Calculations on a normal Si-Si bond close to the Si(001)/SiO2 interface in model 2 (1.9 Å into the Si from interface 1, total charge 0, reaction: Si-Si + H2O → Si-OH + H-Si) with HSE06 (remark: one path at one site in one model; not checked against measurements) yield an initial-state energy on the reaction path, measured from the bare neutral site and isolated H2O of 0.06 eV, an ETS − E(site⁰) − E(H2O, gas) of 1.85 eV and a final-state energy relative to the isolated neutral site and gas-phase H2O of -0.39 eV.
With r2SCAN, we obtain for a Zn atom (neighbours O at 1.99, 2.02 and 2.04 Å; H at 1.71 Å; nearest metal Zn at 2.90 Å; 1.71 Å from the defect) at an O vacancy holding one H (charge 0; as H on metal; the missing O was bonded to 2 Ga and 2 Zn; nearest metals Ga at 1.9 Å, Zn at 2.1 Å, Ga at 2.1 Å, Zn at 3.2 Å and Ga at 3.2 Å) in amorphous Ga-Zn oxide (Ga:Zn = 2:1) (remark: not checked against measurements; a learned potential made the glass; the isotropic part lacks core polarization; this form is never the stable one in HSE06) an isotropic part of the ⁶⁷Zn hyperfine interaction of 47.4 MHz, a smallest-magnitude principal value of the ⁶⁷Zn hyperfine tensor of 44.3 MHz, a ⁶⁷Zn HFC tensor principal value of intermediate magnitude of 45.4 MHz and a zinc-67 principal hyperfine parameter A of largest magnitude of 52.5 MHz.